First-principles data

Within HSE06 on r2SCAN geometries, Cl interstitial at the 90° Shockley partial dislocation in elemental silicon (Si) (Fd-3m) (Burgers vector 1/6⟨112⟩, line along ⟨110⟩, glide plane (111), core structure: glide set, with the single-period reconstruction, one defect per 15.4 Å of line) (remark: the same calculation in r2SCAN missed its lab check; the clean core has a lower form, which was corrected for) is found to have a defect–dislocation interaction energy, attraction counted as positive, Fermi energy 0.1 eV above the valence band edge of 1.55 eV and a defect–dislocation interaction energy, attraction counted as positive, Fermi energy 0.98 eV above the valence band edge of 1.88 eV. Within HSE06 on r2SCAN geometries, interstitial F at the core of the basal 30° Shockley partial dislocation with C core atoms in carborundum (SiC) (P6_3mc) (4H polytype, Burgers vector 1/3⟨1-100⟩, line along ⟨11-20⟩, glide plane (0001), core structure: glide set, with its core atoms paired along the line, one defect per 12.3 Å of line) (remark: the same calculation in r2SCAN missed its lab check in Si) is found to have a binding energy to the dislocation in charge state -1 (positive = attractive) of 3.58 eV and a binding energy to the dislocation in charge state +1 (positive = attractive) of 3.33 eV.